SrSnSSe in #123 by DFT-HSE06 -> computed band gap 0.39 eV
Hg3STe2 in #156 by HSE12s+SOC (remark: doubtful: the k-points may have missed a band edge, or a crossing of bands) -> computed band gap 0.36 eV
Sc2OSeF2 in #166 by DFT-HSE06 -> computed band gap 2.60 eV
Y4HfZrZn6 in #12 by DFT-PBEsol -> computed band gap 0.00 eV
Mg2Zn3SSe4 in #160, +1.6% biaxial strain in the (10-10) plane by LDA+U -> computed band gap 1.38 eV
ScZn3 in P63/mmc, on the lattice of TiZn3 by DFT-HSE06 -> computed band gap 0.00 eV
NaAuF2 in #194, on the lattice of NaAgF2 by DFT-HSE06 -> computed band gap 1.62 eV
Ni2Ga2Sn in #164, -3% biaxial strain in the (0001) plane by DFT-HSE06 -> computed band gap 0.00 eV